Simulation summary

The etch step *OH + *OH → *O + H2O(g) (H2O forming from OH and a neighbouring OH; once the site has reacted with 2 HBr) on hexagonal La2O3(0001) with no adsorbates (A_cell = 1.20 nm²) was studied in r2SCAN+rVV10, where its O-H distance at the transition state (a bond that the reaction forms) equals 1.09 Å, its O-H distance at the transition state (a bond that the reaction breaks) equals 1.40 Å, its O-La distance at the transition state (a bond that the reaction breaks, shortest of 3) equals 2.63 Å, its O-La distance at the transition state (a bond that the reaction breaks, longest of 3) equals 4.47 Å and its lower bound on the transition state's imaginary frequency equals 232 cm-1.